DFT results

1. orthorhombic RuSi<sub>2</sub>(110) surface (Cmce), Si-terminated, with Si and Si beneath: r²SCAN shift of the outer Si atoms toward the vacuum, relative to the slab midplane -0.24 Å
2. SrNH (Pnma), Na on Sr's site: r²SCAN with HSE06 band edges (remark: further charges may be stable) (+/-) charge transition level above the VBM 0.33 eV, (+/-) charge transition level below the CBM 2.85 eV
3. cubic HfB<sub>12</sub> (Fm-3m), Al at infinite dilution: r²SCAN (remark: it replaces Hf) solution energy referenced to the solute chemical potential at saturation 1.48 eV, relaxation volume ΔV<sub>rel</sub> -1.3 Å³ per solute atom
4. hexagonal SnCu<sub>3</sub> (P6<sub>3</sub>/mmc), copper hopping between interstitial positions, path: the easiest that leads in all three directions: r²SCAN on a learned potential's paths activation energy for migration in all three dimensions 0.34 eV
5. SiC, nickel hopping between interstitial positions, 4H, q = 0: HSE06 (remark: this method missed its lab check) (0 0 1) in-plane migration barrier 1.76 eV
6. trigonal K<sub>2</sub>GeF<sub>6</sub>, aluminum-on-germanium substitution: r²SCAN with HSE06 band edges (remark: further charges may be stable) full width at half maximum of the emission band at 300 K for electron capture at charge 0 1.04 eV
7. Sc6TeO12 (R-3), Te vacancy, in the growth that favours it most: r²SCAN with HSE06 band edges (remark: further charges may be stable) formation energy at the VBM for charge state +4 2.92 eV, formation energy at the VBM for charge state +3 3.80 eV, formation energy at the VBM for charge state +2 5.48 eV, formation energy at the VBM for charge state +1 7.25 eV, formation energy at the VBM for charge state 0 9.23 eV, formation energy at the VBM for charge state -1 11.22 eV
8. BaSrZn (I4mm), (101) surface, ending in Sr over Ba: r²SCAN workfunction 2.69 eV
9. TiO2-II (Pbcn), Ga on Ti's site: HSE06 (+/0) charge transition level above the VBM 0.44 eV, (+/0) charge transition level below the CBM 3.75 eV, (0/-) charge transition level above the VBM 0.73 eV, (0/-) charge transition level below the CBM 3.46 eV
10. Pb<sub>0.867</sub>Hg<sub>0.133</sub>Te (Fm-3m), random solid solution: r²SCAN+rVV10 average first-neighbour Pb–Te interatomic distance 3.25 Å, average first-neighbour Hg–Te interatomic distance 3.18 Å
11. rhombohedral Al<sub>2</sub>O<sub>3</sub> (R-3c), potassium hopping between interstitial positions, corundum, q = +1: r²SCAN energy barrier for migration within the (0 0 1) plane 2.80 eV, upper-bound migration barrier for 3D percolation 2.86 eV
12. SrMgCoF6 (P-31c), (10-11) surface, ending in F over F and Co, from the bulk band edges: r²SCAN+U IP 6.32 eV
13. Zr3GeO8 (I-42m): r²SCAN with HSE06 band edges p-type Fermi-level pinning energy relative to the valence band maximum 1.55 eV, E<sub>C</sub> − E<sub>F</sub> at the n-type dopability limit 1.30 eV
14. rhombohedral AlGaZn<sub>3</sub>Se<sub>6</sub>(11-20) surface (R3), GaAlSe<sub>3</sub>-terminated, with Zn<sub>2</sub>Se<sub>3</sub> beneath, from the bulk band edges: r²SCAN IP 6.41 eV
15. NdFe2Si2 (I4/mmm), (103) surface, ending in Fe over Si: r²SCAN shift of the outer Fe atoms toward the vacuum, relative to the slab midplane -0.39 Å
16. tetragonal CoFeHf<sub>4</sub>(211) surface (I422), Fe-terminated, with Hf beneath: r²SCAN workfunction 3.91 eV